First-principles data

crystal, space group, system, theory, remark, result, expt.
iron nickel boride (Fe3NiB4), No. 44, -, DFT (PBEsol), -, volume 7.8 Å³ per atom, -
cesium copper gold bromide (Cs2CuAuBr6), No. 139, "(100) facet, 3.8 Å thick film", HISS+SOC, -, calculated smallest direct gap 2.020 eV, -
VMoO5 (vanadyl molybdate), No. 85, "F incorporated on the O sublattice (1-fold site), dopant: F, 5%", optB88-vdW, doubtful, calculated widest gap near the Fermi level 1.388 eV, "undoped VMoO5 (P4/n): optical gap 0.9 eV (direct allowed plot, lower of two edges, photoacoustic spectroscopy)"
strontium calcium silicide (SrCaSi), No. 157, "neutral N interstitial defect, 27-atom supercell", DFT (PBEsol), doubtful, net spin moment of the cell 0.097 μB; largest spin moment on one atom 0.002 μB, -
Sr2PbC3O9, C2, -, MACE-MPA-0 (machine-learned potential), -, highest zone-centre vibration of the computed cell 1432 cm⁻¹, -
Ga3PAs2, No. 9, -, hybrid DFT (HSE06), -, lattice constant a 6.862 Å; lattice constant b 11.89 Å; lattice constant c 6.860 Å; density 4.909 g/cm³; mean distance to the nearest neighbour 2.398 Å; β of the conventional cell 109.4 °, -
WMo2Cr, P4mm, "Ta substituting for W, 1 in 8", hybrid DFT (HSE06), -, density of states within about 0.4 eV of the Fermi level 0.387 states/eV per atom, -
iron aluminum silicide (Fe5AlSi4), No. 123, "(110) facet, 7.8 Å thick film", hybrid DFT (HSE06), doubtful: it includes the strain energy of another functional's geometry, surface energy 2.57 J/m², -